First-principles data

## monoclinic Ga2AlPAs2 in No. 8, (010) facet, 7.9 Å film
HSE06@PBE results
electron affinity: 3.81 eV

## AlAs, (110) slab, about 14 Å thick
PBE+D3(BJ) results
electron affinity: 4.41 eV